harmonic transition-state theory on rev-vdW-DF2 gives SiHCl3(ads) → SiHCl2(ads) + Cl(ads) over Cp-precovered (1.9 per nm²) Ni/Si-terminated NiSi(111) (supercell area of 1.54 nm²) (remark: this method missed its lab check on clean surfaces' barriers; the surface itself rearranges; the layer rearranges into a higher form than its reference, and a lower one may exist; a lower path, on which other bonds change too, may exist; the saddle is mainly another motion than the bond's breaking) a log₁₀ of the forward rate constant k_f (s⁻¹) at 200 °C of 1.4, a log₁₀ of the forward rate constant k_f (s⁻¹) at 300 °C of 3.2, a log₁₀ of the forward rate constant k_f (s⁻¹) at 400 °C of 4.5, a 300 °C reverse rate constant per site at unit coverages, log10(k/s⁻¹) of -10.5 and a log10 of the reactive sticking probability at 300 °C, assuming no blocking by the layer of -8.6.